{"compound": "SiO2 on 4H-SiC(1-100)", "system": "Si atom (bonded to 4 O at 1.57 to 1.71 Å; 3.2 Å from the defect's centre; 2.0 Å into the amorphous SiO2 from the interface) at a Si dangling bond (backed by three C) (charge +1; 0.6 Å into the 4H-SiC from the interface) in a stack", "method": "HSE06 ΔSCF", "remark": "atoms' shifts narrowly missed their lab check; one small model of the interface; the frozen core made Si's shifts 12% too large in test molecules; includes this model's interface dipole", "core-level Si 2p binding-energy shift (relative to the mean line inside the 4H-SiC without the defect) [eV]": 3.24}